Simulation summary

transition-state theory on r2SCAN+rVV10 (no better than guessing on published processes) gives the initial uptake of isopropoxodimethylaluminium with no inhibitor on bare Cu(111) versus amorphous Si3N4 with 4.3 NH2 and 4.3 NH per nm² (precursor at 10 Pa) (remark: this method missed its lab check on sticking probabilities; first steps on ideal surfaces, not a film's selectivity; one patch of a glass that a learned potential made; the slab has a lower form; this approach missed its lab check on selectivity; uptake on Cu(111) may be too high) a lg of the substrate-to-substrate uptake rate ratio, Cu(111) divided by Si$_3$N$_4$, T = 150 °C of 0.0, a lg of the substrate-to-substrate uptake rate ratio, Cu(111) divided by Si$_3$N$_4$, T = 250 °C of 0.0 and a lg of the substrate-to-substrate uptake rate ratio, Cu(111) divided by Si$_3$N$_4$, T = 350 °C of 0.0.